First-principles data

We ran DFT-r2SCAN on Mn2LiNaS4 (#25) (remark: not the ground state; doubtful) and found that its electronic density of states near the Fermi level (within about 0.4 eV) is 0.301 states/eV per atom and its spin polarization P close to the Fermi level is 99.87 %.
We ran vdW-DF-cx on TiZrHf6N8 (#8) (remark: doubtful: it includes the strain energy of another functional's geometry) and found that its mixing energy relative to Hf3ZrN4 and Hf3TiN4 in the Imm2 structure is 3.016 meV/atom.
We ran DFT-r2SCAN on Ru7CoGe4Si4 (#1) (closely spaced dopants) (remark: doubtful: it includes the strain energy of another functional's geometry) and found that its defect pairing energy (negative when pairing is favourable) is -0.048 eV.
When a (001)-oriented slab of titanium disilicide (roughly 8 Å in thickness, outermost Ti sites occupied by Zr) is calculated with DFT-PBEsol, the electronic density of states near the Fermi level (within about 0.2 eV) is 0.563 states/eV per atom.